[ωB97X-D3(BJ)] entrance-channel complex of the gas-phase HfH(CH3O)3 + AlH3 → HfH2(CH3O)2 + AlH2(CH3O) exchange reaction, multiplicity: singlet: Hf-O distance (bond that the reaction breaks) = 1.91 Å, Hf-O Mayer bond order (bond that the reaction breaks) = 1.08, Al-H distance (bond that the reaction breaks) = 1.68 Å, Al-H Mayer bond order (bond that the reaction breaks) = 0.56, Hf-H distance (bond that the reaction forms) = 2.07 Å, Hf-H Mayer bond order (bond that the reaction forms) = 0.37
[B3LYP-D4/C-PCM] third transition state in the aqueous cleavage of the Hf-O bond of Hf(OH)3-OTi(OH)3 (a cluster model of doped or mixed HfO2) by HF2⁻, 3 further explicit waters, etchant at 1 mol/L, a path on which the metal first binds the new group; at this point: 2 H transfers: Hf-O distance (bond to the leaving group) = 2.107 Å, magnitude of the imaginary frequency = 694 cm-1